{"compound": "reaction Ru(dmpd)2* + O* → Ru(CH3C(CH)CHC(CH2)CH3)(dmpd)* + OH* on Ru(0001) precovered with 7.5 O per nm²", "system": "1.59 nm² cell, dmpd: 2,4-dimethylpentadienyl", "method": "RPBE//rev-vdW-DF2", "activation barrier from reactants adsorbed at infinite separation [eV]": 2.04}
{"compound": "cubic yttria", "space_group": "Ia-3, no. 206", "system": "(Al_Y + Si_Y) complex, charge 0, spin 1/2, on the Y site with 6 O at a mean 2.28 Å and the Y site with 6 O at a mean 2.28 Å, about C1 symmetry, nucleus: Al with 5 O at 1.84 to 2.08 Å, part of the defect, 5.55 Å from the atom with the most spin", "method": "HSE06", "remark": "this charge is never the stable one; the isotropic part lacks core polarization", "a_iso(²⁷Al) [MHz]": 1.92, "axial part b of the aluminum-27 hyperfine interaction (A∥ = A_iso + 2b) [MHz]": 0.07}
{"compound": "wurtzite zinc oxide", "system": "Se_O defect, neutral", "method": "HSE06 (partly with r2SCAN force constants) + T-matrix", "remark": "not checked against measurements", "lowest resonance frequency in phonon scattering from the phase shifts, including broad resonances [THz]": 2.3}
{"compound": "otherwise H-passivated (110) surface of Si", "system": "band of the bend of SiH bonded to Ge and two Si (2 modes per cell) at the reacting site after the step GeH3* → GeH* + H2(g) (at two bonded surface atoms (Ge-GeH3 and Ge-H)), 1.3 nm² cell", "method": "r2SCAN+rVV10", "remark": "not checked against measurements; the product may have lower forms", "out-of-plane IR intensity per cell [km/mol]": 0.9}